r2SCAN run on PtCuSbS2 (space group No. 36) finished: density of states within about 0.2 eV of the Fermi level = 0.135 states/eV per atom